According to r2SCAN meta-GGA, ordered Ga₀.₅Al₁.₅NSb in Cmm2, #35 has a calculated energy gap of 0.00 eV.
At the DFT (PBEsol) level, Au₂In₃P₄Sb in Cm, #8 shows a heat of formation of 0.05 eV atom⁻¹.
According to GAM, La₂OSn₂Y₂ in I4/mmm, #139 has a N(E) within ~0.4 eV of EF of 1.012 states/eV per atom.
According to r2SCAN meta-GGA, Zn replacing Sn in IrNb₆Sn in Pm3̄, #200 (1 out of 4) has a N(E) within ~0.4 eV of EF of 0.948 states/eV per atom.
According to r2SCAN+rVV10, the (100) surface of CaRu2GeAs in I4mm (8.4 Å film) has a N(E) within ~0.2 eV of EF of 0.695 states/eV per atom.
At the r2SCAN meta-GGA level, Ge₂TaTi₂Zr in P4mm, #99 shows a stiffness matrix element C33 of 306.9 GPa, a stiffness matrix element C44 of 88.30 GPa, a Poisson's ratio (Hill) of 0.288, a polycrystalline longitudinal sound velocity of 5.544 km s⁻¹, a transverse acoustic velocity vT in polycrystalline form of 3.025 km s⁻¹ and a Debye temperature ΘD from the average sound velocity of 390.2 K.
At the N12-SX level, ordered Sn₀.₂₅Si₀.₇₅ (010) in Imm2, #44 (H-capped slab of thickness 19.8 Å) shows an EA of 3.52 eV.
At the EV93 level, Ba₃Lu₂O₆ in I4/mmm, #139 shows a calculated energy gap of 2.94 eV.
At the SevenNet-l3i5 (machine-learned potential) level, W2Mo2NbCrC6 in Cm shows a bulk elastic modulus of 318 GPa.
According to HSE06 hybrid DFT, AgSb₃ (101̄0) in R3̄m, #166 (film thickness 12.1 Å) (remark: doubtful: it includes the strain energy of another functional's geometry) has a surface formation energy of 0.26 J/m².
According to DD-r2SCANH, Sb replacing Cd (site 5 of 5) in ordered Cd₀.₅Zn₀.₅S₀.₈Te₀.₂ in P1, #1 (1 out of 10) (remark: doubtful) has a calculated width of the largest electronic gap close to EF of 1.279 eV.
At the PET-MAD-S 1.6 (machine-learned potential) level, TiIr2Ga in I4/mmm shows a Voigt–Reuss–Hill shear modulus of 110.9 GPa, a Hill-averaged Young's modulus of 284.6 GPa, a stiffness matrix element C11 of 346.1 GPa, a stiffness matrix element C12 of 166.0 GPa, a stiffness matrix element C13 of 154.4 GPa and a stiffness matrix element C33 of 331.9 GPa.
At the MACE-MPA-0 (machine-learned potential) level, ordered CaAs₀.₂₅P₁.₇₅ in Cm, #8 shows a bulk elastic modulus of 47 GPa.
At the HSE06 hybrid DFT level, Al₅Ni₂Pt₂Rh (110) in P4/mmm, #123 (film thickness 8.3 Å) shows a calculated energy gap of 0.00 eV.
At the HISS level, LaMg₂Pt₂ in I4/mmm, #139 shows a N(E) within ~0.4 eV of EF of 0.370 states/eV per atom.
According to HSE06 hybrid DFT, S replacing O (site 1 of 2) in La₂NaO₆Ta in R3, #146 (1 out of 24) (remark: doubtful: the cell isn't fully relaxed) has an energy of substitution of 3.23 eV.